Calculated properties

We ran rev-vdW-DF2 on MoHfS2Te2 (space group P3m1, No. 156) and found that its heat of formation is -0.8 eV atom⁻¹.

We ran DFT (LDA) on Al8Ru2Ni3Rh3 (space group P4/mmm, No. 123) (ordering with P4/mmm symmetry, 83% of pairs unlike) (remark: doubtful: it includes the strain energy of another functional's geometry) and found that its heat of formation is -0.8 eV atom⁻¹.

We ran hybrid DFT (HSE06) on Al5Ir2NiCo2 (space group P-1, No. 2) (ordered, space group P-1) (remark: doubtful: it includes the strain energy of another functional's geometry) and found that its heat of formation is -0.8 eV atom⁻¹.

We ran DFT (PBEsol) on Mo3NbTiTa (space group P2/m, No. 10) and found that its heat of formation is -0.1 eV atom⁻¹.

When CuSbF6 (space group R-3, No. 148) is calculated with r²SCAN+D3(BJ), the heat of formation is -2.2 eV atom⁻¹.

We ran DFT (PBEsol) on NiW5 (space group Cmmm, No. 65) and found that its heat of formation is 0.1 eV atom⁻¹.

We ran DFT (r2SCAN) on CuCaAs (space group I4_1md, No. 109) and found that its heat of formation is -0.9 eV atom⁻¹.

When Au2CuIn (space group I-4m2) is calculated with DFT (r2SCAN), the heat of formation is -0.1 eV atom⁻¹.